Calculated properties

bare Rh(111), ordered monolayer of the amine C6H7N (R-NH2 → RNH2*, R = phenyl), 4.6 molecules per nm², 2 per cell by rev-vdW-DF2 (remark: not checked against measurements) => work function Φ of the uncoated substrate 5.46 eV
SiH3Cl(ads) → SiH2Cl(ads) + H(ads) on NbSi2(10-12) (Si termination, I precoverage 5.2 nm⁻²), A = 1.53 nm² by harmonic transition-state theory on r²SCAN+rVV10//rev-vdW-DF2 (remark: the same calculation in rev-vdW-DF2 missed its lab check on clean surfaces' barriers; the saddle has no imaginary mode on a rigid slab; the layer rearranges into a higher form than its reference, and a lower one may exist; getting through the layer probably has a higher barrier) => base-10 logarithm of the forward reaction rate constant in s⁻¹ at 200 °C 10.3, base-10 logarithm of the forward reaction rate constant in s⁻¹ at 300 °C 10.4, base-10 logarithm of the forward reaction rate constant in s⁻¹ at 400 °C 10.5, log10 kb (s⁻¹ per site, unit coverages) at 300 °C 7.0, log10 of the reactive sticking coefficient at 300 °C, neglecting site blocking by the layer -1.2
monoclinic HfO2 [P21/c], Pd on Hf's site, charge +1, spin 1/2, about C1 symmetry, nucleus: Pd with 6 O at 1.94 to 2.11 Å, part of the defect, 2.01 Å from the atom with the most spin by DFT-HSE06 => local spin population from Voronoi analysis 0.050 electrons, site-projected net spin of s character (PAW sphere) -0.001 electrons, p-orbital spin population in the atom's PAW sphere -0.003 electrons, integrated d spin density inside the atomic PAW sphere 0.054 electrons
HfZrO4 [Pc], interstitial N, net spin 1 μB at charge -2 and 0 μB at charge -3 by HISS (remark: one charge is never the lowest (negative U); the same atoms are lower as another defect; the host also self-traps holes; from an extrapolated curve; such barriers missed their lab check, and real ones can be far lower) => hole capture barrier Eb (classical, CCD, initial charge state q = -3) 0.76 eV
interstitial H atom near the interface of an Al2O3 layer on Si(001), 0.5 Å into the amorphous Al2O3 from interface 1, the upper (001) face of Si against Al2O3, bonded to 1 O at charge +1, bonded to 1 Al at charge -1 by HISS (remark: one site in one model; its depth differs with its charge; the same calculation in HSE06 missed its lab check) => (+1/-1) charge transition level above the Si VBM 1.27 eV
gaseous PMe2, name: dimethylphosphorus by binary-encounter-Bethe (BEB) theory on G0W0 levels//ωB97X-D3(BJ) (remark: not checked against measurements) => Maxwellian electron-impact ionization rate coefficient at Te = 2 eV 4.6e-16 m³/s, Maxwellian electron-impact ionization rate coefficient at Te = 3 eV 3.1e-15 m³/s, Maxwellian electron-impact ionization rate coefficient at Te = 5 eV 1.7e-14 m³/s, Maxwellian electron-impact ionization rate coefficient at Te = 10 eV 8.1e-14 m³/s
SiH3CH3(ads) on (Co,Si)-terminated CoSi(100) with Cl preadsorbed at 8.5 nm⁻², A = 1.17 nm² by optB88-vdW//rev-vdW-DF2 (remark: the same calculation in rev-vdW-DF2 missed its lab check on clean surfaces; the surface itself rearranges; it may split as it lands; it binds differently on the clean surface) => change in adsorption energy relative to the clean surface (positive = weaker binding) 0.74 eV
thermal ALD of Ir on Ir(111) from IrH(CO)4, then O2, doses: 10 Pa for 2 s then 100 Pa for 10 s, with 5 s purges by a mean-field microkinetic model on r²SCAN+rVV10//rev-vdW-DF2 (worse than guessing on published processes) (remark: this model missed its lab check; the model has no sink for the precursor's carbon, so any that stays limits growth; no sign that the precursor is stable) => ALD process window, max. temperature (50–400 °C scanned) 75 °C
clean (0001) surface of ruthenium, C atom (bonded to H, 2 C and Co; C-C 1.42 to 1.43 Å, C-Co 2.09 Å; one of 5 alike) of intact adsorbed CoCp2, coverage = 0.99/nm2 by RPBE ΔSCF on r²SCAN+rVV10 geometries (remark: its lab check passed, but had no case like this; may be in another magnetic state; a charge-transfer final state, so the main line may lie higher) => C 1s core-level binding energy relative to EF (calibrated against one experimental peak) 284.53 eV
an Al vacancy near the interface of Al2O3 on Al0.25Ga0.75N(0001), 4.1 Å into the Al0.25Ga0.75N from interface 2, the N face, (000-1), of Al0.25Ga0.75N against Al2O3, at a site bonded to 4 N by DFT-HSE06 (remark: one site in one model) => total spin magnetization in charge state -3 0.00 μ_B, smallest N-N interatomic distance across the vacant site (charge state -3) 3.48 angstrom
4H-SiC(0001):OH (all top Si atoms singly terminated), C atom (in C8H25HfN4; bonded to 3 H and N; one of 8 alike) of reacted Hf(NMe2)4 (turned into C8H25HfN4 (with H from the slab, on O)), coverage = 1.02/nm2 by r²SCAN ΔSCF on r²SCAN+rVV10 geometries (remark: not checked against measurements; an idealized termination; other products may be lower) => C 1s CLS referenced to C bonded to 3 H and N in free Hf(NMe2)4, average of 8 like atoms -0.42 eV, initial-state term of the C 1s BE shift, ref. C bonded to 3 H and N in gaseous Hf(NMe2)4 (average of 8 such atoms) 0.71 eV, final-state (screening) contribution to the C 1s core-level shift relative to C bonded to 3 H and N in gaseous Hf(NMe2)4, a mean over 8 such atoms -1.13 eV
Si4O5N2 on (001) silicon, N vacancy (charge 0; spin moment 1 μB; 1.6 Å into the amorphous Si4O5N2 from the interface; nearest its centre are Si at 1.4 Å, Si at 1.6 Å and O at 2.2 Å) in a stack by PBEsol on HSE06 geometries (remark: atoms' shifts narrowly missed their lab check; one small model of the interface; the carrier is trapped on other atoms nearby) => initial-state Si 2p binding energy shift due to the defect, for a single atom 1.4 Å from the defect centre 0.01 eV, initial-state Si 2p binding energy shift due to the defect, for a single atom 1.6 Å from the defect centre 0.07 eV, initial-state O 1s binding energy shift due to the defect, for a single atom 2.2 Å from the defect centre 0.09 eV, initial-state O 1s binding energy shift due to the defect, for a single atom 2.6 Å from the defect centre 0.07 eV, initial-state O 1s binding energy shift due to the defect, for a single atom 2.8 Å from the defect centre -0.07 eV, initial-state Si 2p binding energy shift due to the defect, for a single atom 2.9 Å from the defect centre 0.24 eV